α-Al2O3 in R-3c was studied in DFT-LDA, where its formation energy from the elements equals -3.4 eV/atom. In experiments on Al2O3 (R-3c), the formation enthalpy is -399.09 kcal/mol, or -3.4612 eV/atom (corundum (α), 298 K).